Simulation summary

According to RPA@PBEsol//r2SCAN+rVV10, SiCl4 on F- and NH-terminated β-Si3N4(0001) (6.0 and 6.0 per nm², respectively) (molecular adsorption, coverage 0.67 nm⁻²) (remark: not checked against measurements) has an adsorption energy (negative if bound) of -0.28 eV.